DFT results

- Tl2Ga2TeSe3 (Fmm2): DFT-PBEsol mass density 7.159 g/cm³, average nearest-neighbor distance 2.667 Å, lattice constant a 6.478 Å, lattice constant b 11.54 Å, lattice constant c 11.33 Å, mean separation ⟨d⟩ between tellurium and its 2 closest neighbors 2.636 Å
- Li2TaNbO6 (R3): DFT-PBE mass density 5.868 g/cm³, average nearest-neighbor distance 1.938 Å, lattice constant a 5.190 Å, lattice constant c 13.96 Å, mean separation ⟨d⟩ between niobium and its 3 closest neighbors 1.900 Å, mean separation ⟨d⟩ between tantalum and its 3 closest neighbors 1.907 Å
- Mn3CuAs2 (P4mm): DFT-PBEsol D(E) averaged from about 0.4 eV below to about 0.4 eV above EF 0.631 states/eV per atom, near-EF spin polarization -27.80 %, largest local magnetic moment (spin contribution) 3.066 μB
- inverse perovskite Sr3SnO, P replacing Sn (P_{Sn}), 1 out of 7: AM05 (remark: doubtful: it includes the strain energy of another functional's geometry) substitutional energy 0.41 eV
- BiSb3SeS2Te3 (Cm): DFT (LDA) atomic volume 27.8 Å^3/atom
- GaIn2NAs2 (100) (I-4m2), d_slab = 6.0 Å: SevenNet-l3i5 (machine-learned potential) surface energy γ 0.60 J/m^2
- SrCl2 (strontium chloride) (Pnnm), (010) slab, d_slab = 13.3 Å: HSE06@PBE electron affinity (EA) 2.14 eV
- Ga3AlP4 (Amm2): DFT (LDA) atomic volume 19.8 Å^3/atom
- In4O3Te3 (010) (Cm), d_slab = 6.3 Å: DFT-PBEsol electron affinity (EA) 4.87 eV
- TiAl (titanium aluminide) (C2/m), (010) slab, d_slab = 7.3 Å: DFT (r2SCAN) D(E) averaged from about 0.2 eV below to about 0.2 eV above EF 0.837 states/eV per atom
- In3Ga2P2As3 (11-20) (R3m), d_slab = 4.1 Å: DFT-PBEsol surface energy γ 0.52 J/m^2
- MgZn2O3 (P3m1): DFT-PBEsol lattice constant a 3.227 Å, lattice constant c 7.858 Å, mass density 4.760 g/cm³, average nearest-neighbor distance 1.968 Å, closest atom–atom distance 1.962 Å
- SnPtS4, sheet: r2SCAN+rVV10 ionization potential (IP) 6.42 eV
- ZrCo6Si5Ge (P6mm): RPBE (remark: doubtful: the average over energy may be far from the value at the Fermi level itself, and can even change the other way) D(E) averaged from about 0.4 eV below to about 0.4 eV above EF 0.602 states/eV per atom
- Zr2TaNbN4 (Pmm2), Sc replacing Zr (Sc_{Zr}) (site 1 of 2), doped with 25% scandium: LAK D(E) averaged from about 0.4 eV below to about 0.4 eV above EF 0.321 states/eV per atom
- Li3AgBe4P4 (I4mm): PBE0@PBE calculated width of the largest electronic gap close to EF 2.118 eV, calculated E_LUMO − E_HOMO 2.118 eV